First-principles data

## BeZn2STeSe in C2
RS-DDH results
computed band gap E$_g$: 2.71 eV

## LiScSe2 in P-3m1
HSE06 hybrid DFT results
computed band gap E$_g$: 1.93 eV

## BaMgPtGe$_2$ in I$\bar{4}$m2
r2SCAN meta-GGA results
computed band gap E$_g$: 0.00 eV

## Nb in Im-3m
DFT-LDA results
computed band gap E$_g$: 0.00 eV
measured: band gap = 0 eV (a metal, no gap)

## VTiB$_2$ in Amm2, at 10 gigapascals
r2SCAN meta-GGA results
computed band gap E$_g$: 0.00 eV

## La$_2$Rh in Fm$\bar{3}$m
PBEsol+DMFT results
computed band gap E$_g$: 0.00 eV

## YSeO3F in P21/m, +1.5% uniaxial strain along [100]
GW (G0W0 from r2SCAN) results
computed band gap E$_g$: 6.62 eV

## W$_4$S$_3$Se$_5$ in P3m1, biaxially strained by +1.2% in the (0001) plane
HSE06+D3(BJ) results
computed band gap E$_g$: 0.76 eV